| compound | symmetry | functional | remark | alloy formation enthalpy from the P4/mmm parent compounds Ti2ZrCo3 and Ti2ZrRh3 [meV/atom] |
|---|---|---|---|---|
| Ti4Zr2CoRh5 | I4/mmm | r2SCAN | doubtful: it includes the strain energy of another functional's geometry | -22.04 |